formula & system & theory & remark & result \\
\hline
atomic Si adsorbed on Ni-terminated δ-Ni2Si(100) (axes b < a < c) precovered with 15.3 Si per nm² & 1.05 nm² surface supercell & rev-vdW-DF2 & - & nearest-neighbour distance from adsorbate Si to surface Si 2.39 Å \\
amorphous In2O3 & In atom (bonded to 4 O and 1 H; to 5 O without the defect; 2.36 Å from the defect) at an O vacancy holding two H (charge 0; as two H on metals; the missing O was bonded to 4 In; nearest metals In at 2.1 Å, In at 2.2 Å, In at 2.4 Å, In at 2.9 Å and In at 3.9 Å) & LAK on r²SCAN geometries & such values missed their lab check, which had only other elements; a learned potential made the glass & ¹¹⁵In nuclear quadrupole coupling constant (C_Q) -260 MHz \\
amorphous oxide of In and Ga in the atomic ratio 3:1 & O atom (neighbours In at 2.11 Å (which has 5 O), In at 2.23 Å (5 O), In at 2.25 Å (6 O), In at 2.30 Å (6 O); 3.38 Å from the defect) at an O vacancy holding one H (charge +1; as H on metal; the missing O was bonded to 4 In; nearest metals In at 2.2 Å, In at 2.3 Å, In at 2.3 Å, In at 2.4 Å and In at 3.6 Å) & HSE06 on r²SCAN geometries & such values missed their lab check; a learned potential made the glass & ¹⁷O quadrupole coupling constant (C_Q) -2.17 MHz; quadrupolar asymmetry 0.56 \\
silicon–silicon bond cleavage of Si(OH)$_{3}$–Si(OH)$_{3}$ by F⁻ in water, modelling silicon & with 3 extra explicit water molecules and 1 M etchant, via an associative route & ωB97M-V/C-PCM//B3LYP-D4 & this method missed its lab check & activation free energy at 25 °C (largest rise from the reactants or any earlier minimum) 57.7 kJ mol⁻¹; base-10 logarithm of the per-bond Eyring rate in s⁻¹ at 25 °C and an etchant concentration of 1 mol L⁻¹ 2.7 \\